| Crystal | Symmetry | Case | Functional | Electron affinity [eV] |
|---|---|---|---|---|
| Pb₂SnSeTe₂(10-10) surface | P-3m1, no. 164 | d_slab = 15.7 Å | HSE06 | 3.83 |